When Zr5Al3 in I4/mcm is calculated with DFT (r2SCAN) (remark: the magnetic order is undecided), the maximum atomic magnetic moment μ_max is 0.36 μB, the saturation magnetisation μ_0M_s is 0.18 T, the modulus of the electron spin polarization P(EF) is 31 % and the energy by which FM order is favored over the best competing order is 0.0 meV per magnetic atom. We ran DFT (r2SCAN) on Hf2MnSi2 in P4/mbm and found that its maximum atomic magnetic moment μ_max is 3.17 μB, its saturation magnetisation μ_0M_s is 0.37 T, its modulus of the electron spin polarization P(EF) is 27 % and its energy by which FM order is favored over the best competing order is 62 meV per magnetic atom. We ran DFT (r2SCAN) on CeZnGeO in P4/nmm, tetragonal and found that its maximum atomic magnetic moment μ_max is 0.49 μB, its saturation magnetisation μ_0M_s is 0.00 T, its modulus of the electron spin polarization P(EF) is 0.00 % and its energy by which FM order is favored over the best competing order is -13 meV per magnetic atom. We ran r2SCAN+rVV10 on MgTiPt2 in P4/mmm (remark: the magnetic order is undecided) and found that its maximum atomic magnetic moment μ_max is 0.56 μB, its saturation magnetisation μ_0M_s is 0.00 T, its modulus of the electron spin polarization P(EF) is 0.00 % and its energy by which FM order is favored over the best competing order is -3 meV per magnetic atom. We ran DFT (r2SCAN) on Sr3LaV3O10 in P4/mmm, tetragonal (remark: the magnetic order is undecided) and found that its maximum atomic magnetic moment μ_max is 1.19 μB, its saturation magnetisation μ_0M_s is 0.05 T, its modulus of the electron spin polarization P(EF) is 19 % and its energy by which FM order is favored over the best competing order is -16 meV per magnetic atom. When CuCrO4 in Cmcm, orthorhombic is calculated with hybrid DFT (HSE06), the maximum atomic magnetic moment μ_max is 0.76 μB, the saturation magnetisation μ_0M_s is 0.00 T and the energy by which FM order is favored over the best competing order is -1 meV per magnetic atom. We ran DFT (r2SCAN) on Sc5Si4 in Pnma, orthorhombic (remark: the magnetic order is undecided) and found that its maximum atomic magnetic moment μ_max is 0.18 μB, its saturation magnetisation μ_0M_s is 0.09 T, its modulus of the electron spin polarization P(EF) is 27 % and its energy by which FM order is favored over the best competing order is 2 meV per magnetic atom. When Sc2V3O8 in C2/m, monoclinic is calculated with DFT (r2SCAN), the maximum atomic magnetic moment μ_max is 1.22 μB, the saturation magnetisation μ_0M_s is 0.00 T, the modulus of the electron spin polarization P(EF) is 0.00 % and the energy by which FM order is favored over the best competing order is -15 meV per magnetic atom. We ran hybrid DFT (HSE06) on Zn7Ni8SnO16 in R-3m, rhombohedral and found that its maximum atomic magnetic moment μ_max is 1.71 μB, its saturation magnetisation μ_0M_s is 0.00 T and its energy by which FM order is favored over the best competing order is -8 meV per magnetic atom. We ran r2SCAN+rVV10 on Nb25S48 in Cm (remark: the magnetic order is undecided) and found that its maximum atomic magnetic moment μ_max is 0.40 μB, its saturation magnetisation μ_0M_s is 0.01 T, its modulus of the electron spin polarization P(EF) is 1 % and its energy by which FM order is favored over the best competing order is -7 meV per magnetic atom. When Cr2B in Fddd is calculated with DFT (r2SCAN), the maximum atomic magnetic moment μ_max is 1.16 μB, the saturation magnetisation μ_0M_s is 0.00 T, the modulus of the electron spin polarization P(EF) is 0.00 % and the energy by which FM order is favored over the best competing order is -11 meV per magnetic atom. We ran r2SCAN+rVV10 on Ir2AsO6 in C2/m, monoclinic (remark: the magnetic order is undecided) and found that its maximum atomic magnetic moment μ_max is 0.20 μB, its saturation magnetisation μ_0M_s is 0.10 T, its modulus of the electron spin polarization P(EF) is 68 % and its energy by which FM order is favored over the best competing order is 0.0 meV per magnetic atom.